DFT results

[transition-state theory on optB88-vdW//r2SCAN+rVV10] bare Cu(111) surface, reaction Ru(chd)(CO)3 → Ru(CO)3* + chd* (Ru(chd)(CO)3 = tricarbonyl(1,3-cyclohexadiene)ruthenium), 0.88 nm² cell, gas at 10 Pa (remark: r2SCAN+rVV10 missed its lab check on sticking probabilities; a lower path may exist; a lower, reacted state exists; crowded by its periodic images): log10 of the reverse rate constant in s⁻¹ (250 °C) = 6.5, log10 of the forward rate per site in s⁻¹, ignoring the reverse reaction (250 °C) = 4.1
[transition-state theory on rev-vdW-DF2//r2SCAN+rVV10] clean (100)-oriented TiN surface, reaction MoO2Cl2 → MoO2Cl* + Cl* at a full inhibitor layer of 1,2-ethanedithiol (bound by ethanedithiol → C2H5S2* + ½ H2; 3.4 per nm²), less one molecule per cell,, 1.78 nm² cell, gas at 10 Pa (remark: not checked against measurements; an unconfirmed saddle; other bonds change too; the reference layer relaxed to a lower form; with estimated vibrations): log10 of the reverse rate constant in s⁻¹ (400 °C) = 3.0
[transition-state theory on optB88-vdW//r2SCAN+rVV10] HfO₂(-111) (monoclinic, hydroxylated, terminal OH 2.3/nm², bridging OH 2.3/nm²), reaction O-H* + HfCp(NMe2)3 → O-Hf(C5H5)(NMe2)2* + HNMe2 (HfCp(NMe2)3 = (cyclopentadienyl)tris(dimethylamido)hafnium), 1.31 nm² cell, gas at 10 Pa (remark: r2SCAN+rVV10 missed its lab check on sticking probabilities; a lower path may exist): log10 of the reverse rate constant in s⁻¹ (250 °C) = 9.4, log10 of the reaction probability per collision (250 °C) = 0.0
[transition-state theory on rev-vdW-DF2//r2SCAN+rVV10] bare Ru(10-10), reaction Hf(NMe2)4 → C8H23HfN4* + H* (by C-H scission; Hf(NMe2)4 = tetrakis(dimethylamido)hafnium) at a full inhibitor layer of (dimethylamino)trimethylsilane (bound by SiMe3(NMe2) → SiC5H14N* + ½ H2; 2.2 per nm²), less one molecule per cell,, 0.92 nm² cell, gas at 10 Pa (remark: not checked against measurements; its electronic state is in doubt; r2SCAN+rVV10's magnetism here may be an artefact; with estimated vibrations): log10 of the reverse rate constant in s⁻¹ (250 °C) = 4.4, log10 of the reaction probability per collision (250 °C) = -4.1
[transition-state theory on rev-vdW-DF2//r2SCAN+rVV10] bare W(110) surface, reaction MoOF4 → MoOF3* + F* at a full inhibitor layer of acetic acid (bound by AcOH → C2H3O2* + ½ H2; 7.4 per nm²), 1.48 nm² cell, gas at 10 Pa (remark: not checked against measurements; an unconfirmed saddle; each molecule is taken to wait as the bound ion; its electronic state is in doubt; the inhibitors move aside, over an unknown barrier; the top may be a constrained point on the way into the layer; with estimated vibrations): log10 of the reverse rate constant in s⁻¹ (400 °C) = 0.5